Computed values

formula; symmetry; case; functional; remark; result
Sn5S2SeTe2; R-3m, No. 166; +0.8% (0001) biaxial strain; r2SCAN; -; out-of-plane strain ε⊥ for the (0001) orientation -0.800 %
MnAgGa2Te4; I-42m, No. 121; -; PET-OMat-S (machine-learned potential); without LO-TO splitting; maximum zone-center phonon frequency (no LO-TO splitting) 196 cm^-1
Mn2FePtNi2; P3m1; -; r2SCAN; -; volume 12.9 Å³ per atom
InSbSSe2; P3m1, No. 156; -1% [11-20] uniaxial strain; OFR2; -; theoretical minimum direct band gap 0.580 eV
Mn2Fe3Co2Pt; C2/m; +2.4% uniaxial strain along [001]; PBEsol; -; volume 12.0 Å³ per atom
Y4GaAlN6; C2/m, No. 12; -; r2SCAN; -; me* 0.35 m_e
Hf3Co2Ru2Si5; Pmm2, No. 25; constrained to the Hf3Co2Ni2Si5 lattice; r2SCAN; -; "average nearest-neighbor distance 2.345 Å; average Ru-site bond length (8 nearest neighbors) 2.550 Å"
NiTa2Cl12; P-1, No. 2; -; LDA; -; magnetic moment per atom 0.13 Bohr magnetons per atom